Relaxed structures from a DFT study of interstitial O near the interface of SiO2 on 4H-SiC(11-20)

They can include metastable forms and reference structures, such as a clean host or a free molecule. Learned potentials proposed many of the starting structures, and made any amorphous part.

A periodic cell (C80H4O58Si106, net moment 2 μB), relaxed in r2SCAN:
248
Lattice="10.6618 0 0 0 10.0772 0 0.455 0.5969 26.1351" pbc="T T T"
C 8.105 2.128 0.5
Si 2.807 0.176 0.596
C 2.826 2.097 0.573
C 4.555 7.092 0.648
Si 6.345 7.637 0.648
C 6.422 9.533 0.589
Si 8.123 0.226 0.689
Si 4.575 5.204 0.708
C 10.054 7.241 0.722
C 1.081 9.531 0.698
Si 1.024 2.663 0.754
Si 6.333 2.74 0.752
C 0.941 4.556 0.767
C 6.341 4.611 0.802
Si 9.925 5.372 0.772
Si 1.178 7.683 0.89
Si 5.45 0.165 2.134
Si 9.02 2.752 2.114
Si 0.125 0.211 2.163
C 0.116 2.085 2.239
C 5.466 2.052 2.242
Si 3.703 2.688 2.172
C 3.69 4.568 2.23
C 7.273 7.123 2.205
Si 3.719 7.721 2.242
Si 9.049 7.785 2.219
C 3.681 9.628 2.167
C 9.013 9.678 2.207
C 9.03 4.634 2.252
Si 1.916 5.187 2.285
Si 7.254 5.239 2.296
C 1.983 7.053 2.375
C 1.071 9.68 3.633
Si 2.823 0.194 3.718
Si 8.097 0.229 3.725
C 2.811 2.077 3.731
C 8.134 2.113 3.696
C 9.902 7.101 3.748
C 6.341 9.625 3.696
Si 1.018 2.686 3.78
Si 6.354 2.698 3.77
C 1.025 4.562 3.812
C 6.357 4.585 3.805
Si 4.585 5.208 3.775
Si 9.914 5.216 3.798
C 4.626 7.105 3.763
Si 6.393 7.74 3.758
Si 1.04 7.759 3.868
Si 0.101 0.164 5.252
Si 5.473 0.168 5.274
C 0.136 2.063 5.319
C 5.48 2.059 5.309
Si 3.704 2.684 5.285
Si 9.015 2.695 5.284
C 3.716 4.557 5.315
C 9.024 4.576 5.328
Si 1.936 5.171 5.338
Si 7.25 5.224 5.333
C 7.265 7.117 5.308
Si 3.729 7.711 5.307
Si 9.067 7.77 5.334
C 3.694 9.611 5.276
C 8.905 9.705 5.273
C 2.013 7.021 5.35
O 0.24 8.53 5.466
Si 2.856 0.183 6.835
Si 8.107 0.193 6.845
C 2.816 2.067 6.83
C 8.129 2.079 6.847
Si 1.028 7.712 6.85
Si 6.372 7.727 6.846
C 6.343 9.617 6.837
Si 1.024 2.673 6.866
Si 6.353 2.692 6.856
C 1.031 4.556 6.878
C 6.362 4.578 6.868
Si 4.587 5.205 6.856
Si 9.906 5.176 6.878
C 9.873 7.03 6.924
C 4.6 7.098 6.852
C 1.107 9.687 7.001
C 5.466 2.061 8.4
C 10.784 2.068 8.422
Si 3.688 2.686 8.382
Si 9.008 2.686 8.402
C 3.697 4.572 8.397
C 9.016 4.558 8.417
Si 1.918 5.203 8.412
Si 7.247 5.205 8.406
C 1.923 7.091 8.414
C 7.246 7.099 8.397
Si 3.696 7.715 8.384
Si 9.02 7.714 8.416
C 3.698 9.608 8.391
C 9.005 9.612 8.384
Si 5.468 10.243 8.39
Si 10.766 10.263 8.445
C 2.789 2.055 9.911
C 8.119 2.055 9.941
Si 6.345 2.683 9.95
C 6.361 4.571 9.947
Si 4.585 5.2 9.937
Si 9.917 5.203 9.938
C 4.591 7.093 9.915
C 9.923 7.098 9.947
Si 1.036 7.719 9.943
Si 6.363 7.722 9.93
C 6.346 9.611 9.933
Si 2.791 10.239 9.927
Si 8.12 10.24 9.934
Si 1.015 2.689 9.964
C 1.031 4.572 9.957
C 1.011 9.615 9.962
Si 3.668 2.675 11.447
Si 3.702 7.708 11.444
C 5.444 2.062 11.494
C 10.774 2.075 11.529
Si 9.003 2.686 11.478
C 3.696 4.557 11.474
C 9.035 4.573 11.473
Si 1.93 5.206 11.493
Si 7.257 5.203 11.478
C 1.929 7.1 11.479
C 7.28 7.1 11.458
Si 9.051 7.73 11.482
C 3.676 9.599 11.468
C 9.006 9.616 11.473
Si 5.441 10.247 11.471
Si 10.781 10.253 11.502
C 2.736 2.03 12.928
C 4.648 7.032 12.917
C 8.083 2.043 13.012
C 6.378 4.566 13.035
Si 4.596 5.154 13.019
Si 9.95 5.226 12.989
C 9.953 7.109 13.026
Si 1.073 7.738 13.031
Si 6.383 7.734 12.97
C 0.998 9.615 13.035
C 6.304 9.625 13.005
Si 2.765 10.228 13.006
Si 8.082 10.223 13.006
Si 1.018 2.721 13.081
Si 6.33 2.684 13.053
C 1.081 4.617 13.067
Si 3.856 7.674 14.416
Si 3.565 2.59 14.455
Si 8.972 2.727 14.46
C 9.036 4.606 14.498
Si 7.285 5.295 14.514
C 7.26 7.155 14.518
C 3.719 9.517 14.498
C 8.986 9.554 14.488
Si 10.696 10.213 14.537
C 5.354 2.034 14.584
C 10.718 2.032 14.606
C 3.723 4.493 14.604
Si 1.99 5.321 14.618
C 2.073 7.201 14.551
Si 9.019 7.698 14.55
Si 5.447 10.216 14.599
H 8.493 9.932 15.392
H 2.865 2.077 15.648
O 0.958 5.049 15.847
O 4.755 7.255 15.753
O 3.056 9.474 15.824
O 5.466 2.689 15.897
O 6.433 5 15.877
Si 10.013 5.308 15.938
O 9.698 6.919 15.877
O 0.557 9.461 15.89
O 6.197 9.459 15.855
O 8.444 2.334 15.981
O 0.332 2.426 16.016
Si 4.984 4.282 16.006
Si 6.293 7.811 15.989
Si 1.78 8.401 15.978
Si 9.675 2.798 16.963
O 9.596 4.418 17.241
O 4.346 4.618 17.438
O 6.939 7.472 17.442
O 1.655 7.592 17.36
O 9.667 2.051 18.359
Si 7.165 8.119 18.924
Si 4.55 4.279 18.997
Si 1.729 7.788 18.959
O 8.608 8.871 18.97
O 5.858 9.055 19.145
O 3.308 8.029 19.222
O 3.998 2.81 19.289
O 6.12 4.32 19.357
O 0.633 8.921 19.355
O 3.709 10.427 19.619
O 1.394 6.471 19.847
Si 9.305 2.102 19.93
O 3.747 5.319 19.909
Si 4.408 9.02 19.856
Si 9.834 9.202 20.002
Si 3.296 1.74 20.243
O 1.704 1.989 20.243
O 7.754 2.44 20.169
O 7.196 7.082 20.156
O 9.681 0.65 20.484
O 10.161 3.2 20.743
Si 6.87 3.694 20.65
Si 2.462 5.702 20.805
Si 0.988 2.973 21.308
O 7.742 4.859 21.332
O 1.744 4.395 21.406
O 9.722 8.376 21.377
O 4.601 8.643 21.415
Si 7.173 6.343 21.595
O 5.789 3.258 21.746
O 3.71 1.78 21.802
O 3.014 6.613 22.03
O 5.652 6.345 22.164
Si 4.411 7.363 22.386
Si 4.995 2.21 22.662
O 8.103 6.997 22.743
O 1.016 2.293 22.788
Si 8.987 8.346 22.809
O 5.907 0.929 22.963
O 8.001 9.584 23.111
Si 7.2 0.67 23.898
O 8.083 2.037 23.906
O 4.418 7.892 23.908
O 4.537 2.899 24.036
O 10.046 3.784 24.031
O 10.136 8.274 23.951
Si 0.863 3.142 24.154
O 2.229 4.032 24.328
O 7.596 4.573 24.422
Si 8.648 3.314 24.728
Si 3.643 3.68 25.113
Si 3.966 8.36 25.374
Si 10.312 8.984 25.384
O 6.484 10.48 25.356
O 4.324 5.107 25.52
Si 7.773 5.806 25.492
O 7.454 7.43 25.453
O 0.981 9.967 25.481
O 3.88 10.002 25.462
O 9.165 10.127 25.506
O 0.762 2.47 25.628
H 6.015 2.895 25.727
O 9.383 5.663 25.668
O 2.476 7.757 25.7
H 1.924 5.555 26.035

A periodic cell (C80H4O58Si106, charge +2), relaxed in r2SCAN:
248
Lattice="10.6618 0 0 0 10.0772 0 0.455 0.5969 26.1351" pbc="T T T"
C 8.11 2.125 0.504
Si 2.805 0.164 0.594
C 2.829 2.081 0.571
C 4.552 7.082 0.642
Si 6.341 7.634 0.625
C 6.418 9.53 0.585
Si 8.12 0.226 0.677
Si 1.027 2.637 0.741
Si 6.337 2.734 0.74
Si 4.578 5.192 0.692
C 10.055 7.23 0.726
C 1.088 9.519 0.738
C 0.939 4.535 0.762
C 6.344 4.605 0.795
Si 9.93 5.362 0.758
Si 1.177 7.677 0.864
Si 5.443 0.162 2.124
Si 9.03 2.747 2.099
Si 0.126 0.18 2.195
C 5.466 2.048 2.239
C 0.126 2.062 2.248
Si 3.701 2.67 2.158
C 3.692 4.554 2.225
C 7.275 7.118 2.196
Si 3.713 7.716 2.214
Si 9.046 7.787 2.191
C 3.673 9.619 2.178
C 9.012 9.673 2.207
C 9.04 4.638 2.258
Si 1.919 5.163 2.262
Si 7.258 5.232 2.278
C 1.977 7.034 2.36
Si 2.807 0.166 3.725
Si 8.105 0.245 3.697
C 2.802 2.056 3.729
C 8.136 2.12 3.693
C 4.613 7.091 3.741
Si 6.354 7.747 3.699
C 6.35 9.628 3.698
Si 1.021 2.673 3.773
Si 6.351 2.694 3.757
C 1.026 4.562 3.808
C 6.367 4.58 3.8
Si 4.591 5.19 3.756
Si 9.923 5.221 3.79
C 9.909 7.133 3.794
Si 1.043 7.724 3.806
C 1.029 9.605 3.751
Si 8.874 7.867 5.146
Si 0.128 0.153 5.276
Si 5.47 0.173 5.266
C 0.141 2.039 5.321
C 5.481 2.061 5.305
Si 3.701 2.662 5.275
Si 9.02 2.673 5.27
C 3.718 4.554 5.309
C 9.043 4.587 5.333
Si 1.956 5.159 5.312
Si 7.245 5.207 5.326
C 1.986 7.069 5.311
C 7.184 7.109 5.281
Si 3.751 7.717 5.272
C 3.697 9.599 5.278
C 8.973 9.714 5.259
Si 8.103 0.209 6.837
C 2.827 2.01 6.832
C 8.13 2.086 6.835
O 10.496 6.627 6.845
C 4.584 7.094 6.841
C 9.441 7.475 6.85
Si 6.334 7.74 6.842
C 0.981 9.541 6.848
C 6.347 9.622 6.83
Si 2.831 10.209 6.833
Si 1.064 2.604 6.86
Si 6.35 2.692 6.851
C 1.117 4.471 6.87
C 6.368 4.584 6.863
Si 10.01 4.919 6.86
Si 4.591 5.195 6.851
Si 1.317 7.704 6.869
C 10.801 2.043 8.405
C 5.476 2.063 8.398
Si 3.698 2.664 8.387
Si 9.017 2.667 8.399
C 3.72 4.554 8.396
C 9.045 4.584 8.387
Si 1.957 5.161 8.426
Si 7.247 5.207 8.399
C 1.979 7.072 8.434
C 7.18 7.107 8.406
Si 3.746 7.717 8.409
C 3.692 9.598 8.388
C 8.976 9.701 8.415
Si 10.786 10.231 8.418
Si 5.466 10.25 8.39
Si 8.874 7.854 8.554
C 2.795 2.053 9.913
C 8.122 2.094 9.946
C 1.038 4.575 9.95
C 6.376 4.582 9.942
Si 4.598 5.193 9.948
Si 9.929 5.214 9.935
C 4.593 7.088 9.933
C 9.916 7.12 9.91
Si 1.039 7.733 9.949
C 1.015 9.615 9.942
C 6.338 9.627 9.94
Si 2.796 10.239 9.937
Si 1.021 2.68 9.967
Si 6.343 2.697 9.957
Si 6.339 7.74 9.975
Si 8.1 10.292 9.975
C 5.448 2.072 11.496
C 10.779 2.084 11.523
Si 3.671 2.68 11.458
Si 9.012 2.706 11.492
C 3.702 4.562 11.475
C 9.046 4.593 11.463
Si 1.936 5.208 11.502
Si 7.265 5.212 11.487
C 1.922 7.102 11.472
C 7.284 7.111 11.464
Si 3.697 7.714 11.465
Si 9.051 7.746 11.499
C 3.675 9.603 11.473
C 9.005 9.632 11.474
Si 5.436 10.259 11.488
Si 10.784 10.263 11.502
C 2.741 2.038 12.932
C 4.649 7.039 12.922
C 8.089 2.056 13.011
C 6.384 4.576 13.033
Si 4.602 5.161 13.031
Si 9.958 5.238 12.996
C 9.957 7.121 13.021
Si 1.075 7.748 13.041
Si 6.384 7.744 12.989
C 0.998 9.624 13.028
C 6.304 9.636 13.01
Si 2.764 10.237 13.019
Si 8.082 10.236 13.023
Si 1.023 2.729 13.089
Si 6.334 2.695 13.061
C 1.086 4.625 13.065
Si 3.859 7.682 14.431
Si 3.568 2.599 14.467
Si 8.978 2.739 14.468
C 9.042 4.617 14.494
Si 7.293 5.303 14.522
C 2.076 7.21 14.55
C 7.263 7.163 14.523
C 3.719 9.527 14.508
C 8.988 9.563 14.494
Si 10.698 10.223 14.543
C 5.362 2.041 14.595
C 10.723 2.041 14.608
C 3.729 4.5 14.608
Si 1.998 5.33 14.627
Si 9.021 7.707 14.561
Si 5.452 10.222 14.617
H 8.499 9.941 15.401
H 2.864 2.077 15.652
O 0.964 5.051 15.844
O 4.762 7.256 15.755
O 3.062 9.475 15.829
O 5.467 2.692 15.897
O 6.439 4.997 15.875
Si 10.02 5.313 15.947
O 9.71 6.925 15.87
O 0.564 9.466 15.885
O 6.203 9.461 15.861
O 8.445 2.342 15.978
O 0.333 2.434 16.011
Si 4.987 4.291 16.023
Si 6.297 7.813 16.009
Si 1.783 8.404 15.995
Si 9.675 2.799 16.973
O 9.595 4.421 17.238
O 4.346 4.623 17.446
O 6.953 7.463 17.445
O 1.655 7.583 17.361
O 9.669 2.045 18.359
Si 7.174 8.113 18.935
Si 4.551 4.266 19.008
Si 1.736 7.774 18.968
O 8.619 8.86 18.97
O 5.863 9.045 19.138
O 3.319 8.009 19.211
O 4.002 2.792 19.273
O 6.123 4.309 19.355
O 0.642 8.909 19.357
O 3.704 10.41 19.615
Si 4.412 9.007 19.849
Si 9.306 2.088 19.935
O 3.747 5.298 19.925
O 1.399 6.455 19.851
Si 9.844 9.191 20.003
Si 3.294 1.727 20.231
O 1.704 1.985 20.233
O 7.754 2.424 20.166
O 7.204 7.077 20.167
O 9.689 0.639 20.485
Si 6.876 3.681 20.647
O 10.159 3.189 20.747
Si 2.46 5.686 20.816
Si 0.989 2.961 21.303
O 7.749 4.844 21.333
O 1.741 4.383 21.424
O 9.727 8.364 21.379
O 4.609 8.627 21.407
Si 7.182 6.326 21.598
O 5.797 3.246 21.748
O 3.707 1.773 21.793
O 3.018 6.599 22.04
O 5.663 6.33 22.174
Si 4.419 7.347 22.373
Si 4.995 2.195 22.646
O 1.014 2.272 22.785
O 8.115 6.973 22.756
Si 8.993 8.326 22.805
O 5.901 0.91 22.958
O 8.003 9.56 23.126
Si 7.192 0.651 23.886
O 8.081 2.015 23.914
O 4.429 7.883 23.901
O 4.543 2.875 24.035
O 10.05 3.776 24.04
O 10.142 8.261 23.957
Si 0.862 3.119 24.145
O 2.224 4.013 24.339
O 7.592 4.557 24.42
Si 8.647 3.3 24.708
Si 3.646 3.661 25.095
O 7.452 7.424 25.446
Si 3.967 8.35 25.352
Si 10.313 8.982 25.376
O 6.477 10.471 25.357
O 4.323 5.089 25.519
Si 7.773 5.8 25.471
O 0.984 9.95 25.513
O 3.876 9.989 25.469
O 9.165 10.117 25.512
O 0.758 2.445 25.628
H 6.018 2.878 25.721
O 9.38 5.658 25.669
O 2.482 7.737 25.697
H 1.922 5.525 26.025

A periodic cell (C80H4O58Si106, charge +1, net moment 1 μB), relaxed in r2SCAN:
248
Lattice="10.6618 0 0 0 10.0772 0 0.455 0.5969 26.1351" pbc="T T T"
C 8.111 2.125 0.506
Si 2.804 0.162 0.601
C 2.829 2.081 0.573
C 4.551 7.081 0.642
Si 6.342 7.633 0.633
C 6.418 9.53 0.59
Si 8.121 0.224 0.685
Si 6.337 2.734 0.747
Si 4.578 5.192 0.699
C 10.051 7.231 0.726
C 1.087 9.519 0.74
Si 1.026 2.637 0.75
C 0.939 4.534 0.765
C 6.345 4.605 0.799
Si 9.929 5.362 0.765
Si 1.174 7.675 0.868
Si 5.443 0.161 2.133
Si 9.031 2.747 2.11
Si 0.127 0.176 2.204
C 5.467 2.048 2.241
Si 3.703 2.67 2.166
C 3.693 4.553 2.227
C 7.274 7.118 2.197
Si 3.709 7.714 2.221
Si 9.047 7.785 2.205
C 3.671 9.618 2.179
C 9.012 9.672 2.209
C 0.127 2.06 2.252
C 9.042 4.638 2.26
Si 1.919 5.162 2.269
Si 7.26 5.234 2.286
C 1.972 7.032 2.358
Si 2.806 0.162 3.732
Si 8.108 0.242 3.71
C 2.805 2.054 3.731
C 8.138 2.12 3.694
C 4.608 7.092 3.734
Si 6.349 7.743 3.71
C 6.35 9.629 3.697
Si 1.022 2.67 3.782
Si 6.356 2.696 3.762
C 1.029 4.559 3.81
C 6.37 4.581 3.802
Si 4.596 5.193 3.76
Si 9.926 5.223 3.798
C 9.909 7.131 3.795
Si 1.043 7.718 3.814
C 1.03 9.601 3.754
Si 8.875 7.849 5.179
Si 0.123 0.142 5.285
Si 5.474 0.17 5.269
C 0.144 2.033 5.323
C 5.486 2.06 5.306
Si 3.707 2.66 5.281
Si 9.025 2.676 5.275
C 3.725 4.552 5.308
C 9.051 4.589 5.337
Si 1.962 5.156 5.318
Si 7.253 5.222 5.329
C 1.994 7.067 5.31
C 7.177 7.118 5.264
Si 3.75 7.713 5.273
C 3.701 9.597 5.277
C 8.97 9.702 5.254
Si 8.111 0.201 6.838
C 2.836 2.002 6.832
C 8.134 2.084 6.835
O 10.554 6.589 6.846
C 4.587 7.094 6.841
C 9.458 7.441 6.849
Si 6.341 7.735 6.841
C 0.995 9.534 6.848
C 6.349 9.621 6.829
Si 2.827 10.202 6.834
Si 1.074 2.597 6.861
Si 6.358 2.695 6.853
C 1.133 4.451 6.87
C 6.376 4.587 6.863
Si 10.032 4.942 6.861
Si 4.598 5.197 6.853
Si 1.29 7.682 6.869
C 10.804 2.038 8.404
C 5.481 2.063 8.398
Si 3.704 2.662 8.384
Si 9.022 2.671 8.397
C 3.728 4.553 8.396
C 9.054 4.586 8.383
Si 1.964 5.159 8.423
Si 7.256 5.221 8.398
C 1.987 7.07 8.434
C 7.175 7.116 8.421
Si 3.746 7.714 8.409
C 3.696 9.596 8.388
C 8.972 9.694 8.421
Si 5.47 10.248 8.388
Si 10.781 10.222 8.412
Si 8.878 7.841 8.52
C 2.799 2.052 9.911
C 8.124 2.096 9.946
C 1.042 4.573 9.948
C 6.381 4.583 9.941
Si 4.603 5.197 9.946
Si 9.932 5.217 9.929
C 4.589 7.09 9.94
C 9.916 7.119 9.908
Si 1.039 7.727 9.941
C 1.016 9.612 9.94
C 6.338 9.629 9.941
Si 2.797 10.236 9.932
Si 1.023 2.678 9.961
Si 6.348 2.7 9.955
Si 6.335 7.737 9.965
Si 8.104 10.292 9.964
C 5.45 2.074 11.495
C 10.781 2.082 11.52
Si 3.674 2.68 11.454
Si 9.013 2.707 11.485
C 3.705 4.562 11.473
C 9.049 4.594 11.462
Si 1.938 5.208 11.497
Si 7.267 5.215 11.482
C 1.919 7.102 11.473
C 7.284 7.112 11.463
Si 3.694 7.713 11.459
Si 9.051 7.746 11.486
C 3.674 9.603 11.473
C 9.006 9.633 11.472
Si 5.437 10.26 11.482
Si 10.784 10.26 11.495
C 2.741 2.038 12.93
C 4.648 7.039 12.92
C 8.091 2.057 13.008
C 6.386 4.577 13.031
Si 4.603 5.162 13.026
Si 9.958 5.239 12.99
C 9.954 7.122 13.019
Si 1.072 7.748 13.034
Si 6.384 7.745 12.981
C 0.998 9.624 13.026
C 6.304 9.637 13.008
Si 2.764 10.236 13.014
Si 8.084 10.237 13.015
Si 1.024 2.728 13.083
Si 6.336 2.695 13.059
C 1.087 4.625 13.063
Si 3.857 7.684 14.424
Si 3.572 2.597 14.461
Si 8.978 2.739 14.462
C 9.042 4.618 14.492
Si 7.291 5.305 14.517
C 2.075 7.209 14.547
C 7.262 7.165 14.521
C 3.721 9.526 14.503
C 8.988 9.564 14.49
Si 10.698 10.223 14.536
C 5.361 2.044 14.586
C 10.722 2.041 14.604
C 3.729 4.5 14.606
Si 1.997 5.329 14.621
Si 9.02 7.709 14.553
Si 5.449 10.226 14.608
H 8.497 9.941 15.396
H 2.866 2.079 15.648
O 0.963 5.054 15.843
O 4.759 7.26 15.754
O 3.06 9.476 15.829
O 5.465 2.695 15.9
O 6.439 5.004 15.874
Si 10.019 5.316 15.938
O 9.707 6.927 15.868
O 0.562 9.468 15.883
O 6.2 9.465 15.858
O 8.446 2.345 15.976
O 0.335 2.434 16.012
Si 4.988 4.289 16.014
Si 6.295 7.818 15.999
Si 1.782 8.406 15.985
Si 9.677 2.804 16.965
O 9.597 4.425 17.236
O 4.35 4.627 17.442
O 6.947 7.473 17.443
O 1.654 7.59 17.358
O 9.669 2.054 18.357
Si 7.171 8.12 18.929
Si 4.553 4.271 19
Si 1.735 7.78 18.961
O 8.616 8.868 18.971
O 5.861 9.054 19.142
O 3.318 8.014 19.214
O 4.009 2.795 19.275
O 6.123 4.316 19.358
O 0.641 8.914 19.357
O 3.698 10.414 19.616
O 1.399 6.462 19.847
Si 9.308 2.097 19.93
O 3.746 5.3 19.92
Si 4.41 9.013 19.85
Si 9.842 9.198 20.002
Si 3.297 1.734 20.233
O 1.708 1.995 20.235
O 7.756 2.432 20.169
O 7.202 7.083 20.161
O 9.691 0.647 20.481
Si 6.875 3.688 20.649
O 10.161 3.196 20.746
Si 2.461 5.692 20.81
Si 0.989 2.969 21.306
O 7.748 4.853 21.331
O 1.739 4.393 21.422
O 9.729 8.374 21.38
O 4.606 8.635 21.409
Si 7.181 6.336 21.595
O 3.712 1.777 21.793
O 5.798 3.252 21.751
O 3.017 6.606 22.033
O 5.661 6.339 22.168
Si 4.417 7.355 22.376
Si 4.998 2.2 22.652
O 8.113 6.985 22.748
O 1.016 2.279 22.786
Si 8.993 8.336 22.807
O 5.906 0.917 22.96
O 8.002 9.57 23.121
Si 7.196 0.658 23.894
O 8.083 2.023 23.914
O 4.424 7.887 23.901
O 4.541 2.88 24.036
O 10.05 3.776 24.04
O 10.14 8.269 23.958
Si 0.864 3.124 24.151
O 2.228 4.015 24.337
O 7.596 4.562 24.421
Si 8.649 3.304 24.72
Si 3.646 3.662 25.105
O 7.451 7.423 25.447
Si 3.965 8.351 25.36
Si 10.308 8.983 25.384
O 6.478 10.474 25.358
O 4.325 5.09 25.52
Si 7.774 5.8 25.481
O 0.977 9.954 25.514
O 3.875 9.99 25.469
O 9.158 10.118 25.51
O 0.761 2.449 25.629
H 6.021 2.883 25.724
O 9.382 5.657 25.671
O 2.478 7.741 25.694
H 1.923 5.525 26.03

A periodic cell (C80H4O58Si106, charge -1, net moment 1 μB), relaxed in r2SCAN:
248
Lattice="10.6618 0 0 0 10.0772 0 0.455 0.5969 26.1351" pbc="T T T"
C 8.112 2.126 0.504
Si 2.815 0.167 0.616
C 2.832 2.09 0.578
C 6.43 9.53 0.604
Si 8.131 0.223 0.698
Si 4.582 5.198 0.716
C 4.563 7.088 0.65
C 10.061 7.232 0.716
Si 6.355 7.634 0.656
C 1.096 9.525 0.743
Si 1.028 2.648 0.767
Si 6.339 2.735 0.763
C 0.946 4.544 0.767
C 6.348 4.607 0.807
Si 9.932 5.361 0.773
Si 1.185 7.68 0.878
Si 9.029 2.747 2.129
Si 0.137 0.184 2.216
Si 5.457 0.162 2.156
C 5.47 2.049 2.247
Si 3.707 2.681 2.184
C 3.694 4.564 2.231
C 7.283 7.118 2.208
Si 3.731 7.723 2.246
Si 9.059 7.78 2.212
C 3.684 9.627 2.185
C 9.025 9.669 2.207
C 0.128 2.068 2.252
C 9.042 4.634 2.25
Si 1.921 5.174 2.285
Si 7.264 5.232 2.307
C 1.994 7.044 2.357
Si 2.812 0.178 3.745
Si 8.128 0.233 3.729
C 2.805 2.071 3.733
C 8.134 2.102 3.691
C 1.041 9.614 3.75
C 6.367 9.625 3.712
Si 1.023 2.695 3.79
Si 6.361 2.699 3.778
C 1.027 4.579 3.812
C 6.358 4.586 3.806
Si 4.59 5.205 3.78
Si 9.912 5.223 3.81
C 4.629 7.108 3.764
C 9.924 7.129 3.757
Si 1.048 7.727 3.815
Si 6.395 7.74 3.759
Si 9.016 7.839 5.24
Si 0.15 0.193 5.291
Si 5.478 0.175 5.282
C 0.148 2.059 5.301
C 5.476 2.068 5.309
Si 3.697 2.697 5.292
Si 9.029 2.676 5.299
C 9.006 4.543 5.281
C 3.699 4.584 5.31
Si 1.92 5.211 5.35
Si 7.268 5.216 5.334
C 1.946 7.112 5.335
C 7.277 7.118 5.306
Si 3.72 7.73 5.302
C 3.704 9.62 5.285
C 9.009 9.699 5.261
Si 2.828 0.2 6.835
Si 8.123 0.182 6.845
C 2.819 2.072 6.832
C 8.113 2.05 6.838
C 4.595 7.103 6.84
C 9.955 7.534 6.789
Si 6.375 7.724 6.85
Si 1.104 7.824 6.847
C 6.354 9.61 6.832
C 1.058 9.685 6.842
Si 1.009 2.67 6.864
Si 6.357 2.691 6.858
C 1.076 4.54 6.866
C 6.366 4.584 6.868
Si 9.883 4.704 6.916
Si 4.586 5.208 6.857
O 9.619 6.266 7.326
C 10.798 2.045 8.428
C 5.464 2.065 8.402
Si 8.994 2.595 8.425
Si 3.686 2.693 8.379
C 3.692 4.579 8.397
Si 1.911 5.209 8.39
Si 7.263 5.189 8.42
C 1.914 7.11 8.388
C 7.263 7.107 8.389
Si 3.698 7.723 8.376
Si 9.024 7.806 8.391
C 3.69 9.613 8.38
C 8.989 9.688 8.429
Si 5.466 10.246 8.384
Si 10.793 10.254 8.404
C 8.952 4.405 8.517
C 2.786 2.056 9.911
C 1.021 4.579 9.945
Si 4.576 5.197 9.935
Si 9.889 5.186 9.925
C 4.585 7.092 9.907
C 9.911 7.103 9.918
Si 1.02 7.72 9.929
Si 6.363 7.721 9.916
C 1.011 9.609 9.942
C 6.332 9.607 9.935
Si 2.787 10.239 9.919
C 8.089 2.031 9.986
Si 1.01 2.688 9.954
Si 6.337 2.686 9.957
C 6.342 4.573 9.955
Si 8.1 10.251 9.961
Si 3.659 2.677 11.444
Si 3.696 7.707 11.432
C 5.431 2.061 11.502
C 10.766 2.076 11.524
Si 8.991 2.687 11.485
C 3.683 4.559 11.475
C 9.03 4.574 11.49
Si 1.917 5.205 11.482
Si 7.252 5.2 11.474
C 1.922 7.098 11.467
C 7.274 7.098 11.454
Si 9.047 7.726 11.463
C 3.669 9.597 11.467
C 9.002 9.609 11.482
Si 5.433 10.246 11.467
Si 10.775 10.252 11.481
C 2.725 2.03 12.929
C 4.643 7.031 12.91
C 8.075 2.041 13.025
C 6.369 4.565 13.039
Si 4.588 5.153 13.012
Si 9.941 5.222 12.99
C 9.947 7.105 13.019
Si 1.065 7.737 13.016
Si 6.378 7.733 12.96
C 0.991 9.614 13.024
C 6.298 9.624 13.004
Si 2.756 10.227 12.998
Si 8.078 10.221 13.007
Si 1.007 2.72 13.072
Si 6.322 2.682 13.053
C 1.072 4.616 13.065
Si 3.85 7.674 14.405
Si 3.556 2.589 14.45
Si 8.965 2.727 14.465
C 9.028 4.607 14.508
Si 7.277 5.294 14.513
C 2.068 7.201 14.542
C 7.255 7.155 14.514
Si 9.015 7.697 14.54
C 3.714 9.516 14.492
C 8.981 9.552 14.491
Si 10.69 10.212 14.526
C 5.344 2.034 14.583
C 10.711 2.032 14.604
C 3.715 4.493 14.604
Si 1.982 5.32 14.608
Si 5.441 10.216 14.592
H 8.493 9.927 15.398
H 2.861 2.08 15.649
O 4.75 7.257 15.748
O 0.955 5.056 15.845
O 3.053 9.472 15.822
O 5.463 2.691 15.899
O 6.424 5.007 15.881
Si 10.008 5.312 15.934
O 9.692 6.922 15.875
O 0.555 9.463 15.883
O 6.189 9.46 15.854
O 8.446 2.338 15.995
O 0.336 2.425 16.016
Si 4.977 4.283 15.998
Si 6.287 7.812 15.978
Si 1.776 8.401 15.965
Si 9.684 2.804 16.961
O 9.604 4.423 17.248
O 4.344 4.618 17.438
O 6.932 7.479 17.439
O 1.654 7.597 17.356
O 9.684 2.06 18.363
Si 7.165 8.123 18.917
Si 4.554 4.279 18.992
Si 1.732 7.79 18.95
O 8.61 8.874 18.971
O 5.861 9.064 19.15
O 3.313 8.029 19.218
O 4.009 2.808 19.293
O 6.123 4.322 19.358
O 0.636 8.921 19.356
O 3.702 10.426 19.621
O 1.401 6.474 19.845
Si 9.315 2.108 19.929
O 3.75 5.315 19.911
Si 4.409 9.022 19.854
Si 9.837 9.205 20.002
Si 3.303 1.743 20.248
O 1.712 1.998 20.25
O 7.763 2.447 20.166
O 7.198 7.087 20.152
O 9.687 0.654 20.482
Si 6.875 3.697 20.651
O 10.167 3.202 20.752
Si 2.467 5.705 20.805
Si 0.994 2.977 21.318
O 7.746 4.866 21.328
O 1.746 4.403 21.41
O 9.728 8.383 21.379
O 4.602 8.646 21.413
Si 7.18 6.35 21.593
O 5.799 3.255 21.748
O 3.723 1.777 21.805
O 3.021 6.617 22.029
O 5.659 6.352 22.162
Si 4.417 7.369 22.39
Si 5.006 2.21 22.67
O 8.113 7.003 22.738
O 1.026 2.293 22.793
Si 8.996 8.353 22.814
O 5.916 0.929 22.972
O 8.002 9.586 23.111
Si 7.209 0.67 23.914
O 8.089 2.038 23.909
O 4.428 7.901 23.907
O 4.542 2.903 24.037
O 10.053 3.777 24.034
O 10.148 8.289 23.952
Si 0.87 3.138 24.165
O 2.238 4.025 24.329
O 7.604 4.572 24.422
Si 8.654 3.312 24.74
Si 3.648 3.674 25.126
Si 3.978 8.361 25.38
Si 10.316 8.99 25.395
O 6.488 10.478 25.367
O 4.33 5.104 25.522
Si 7.779 5.801 25.501
O 7.46 7.426 25.454
O 0.978 9.969 25.513
O 3.886 10.001 25.472
O 9.156 10.123 25.504
O 0.769 2.461 25.633
H 6.025 2.897 25.731
O 9.391 5.66 25.664
O 2.486 7.755 25.689
H 1.932 5.538 26.035
